Simulation summary

| Crystal | Space group | Case | Method | Remark | Calculated electronic band gap [eV] | expt. |
|---|---|---|---|---|---|---|
| rhombohedral YSc3O6 | R-3 | - | HSE06 | - | 5.9 | - |
| orthorhombic Cd2HgMgSe4 | Pmm2 | on the lattice of Cd2HgMgS4 | evGW0@r²SCAN | - | 1.8 | - |
| RbPt2Se3 | R-3m | - | HSE06 | - | 1.7 | - |
| monoclinic Nb2O5 | C2/m | -0.8% uniaxial strain along [100] | HSE06 | - | 4.0 | unstrained Nb2O5 (phase not stated): band gap 3.48 eV |
| orthorhombic SrAu2InSn | Imm2 | - | HSE03 | - | 0.0 | - |
| orthorhombic TiGeO4 | Cmmm | at 10 GPa | TPSSh | - | 2.4 | - |
| trigonal Bi4P2S3 | P-3m1 | on the lattice of Bi4As2S3 | sX-LDA | - | 0.7 | - |
| tetragonal InGa2 | I4/mmm | on the lattice of InSn2 | AM05 | doubtful: it relaxed to a cell whose proportions differ from the given one's by over 8% | 0.0 | - |
| In2SnF4 | I4/mmm | - | HSEsol+SOC | - | 1.5 | - |
| orthorhombic GaAl2As3 | Imm2 | at 1 GPa | B3PW91 | - | 2.5 | - |
| chalcopyrite CuBSe2 | I-42d | - | r2SCAN | - | 1.7 | - |
| RbNaAsH | P3m1 | on the lattice of CsNaAsH | r2SCAN | - | 0.9 | - |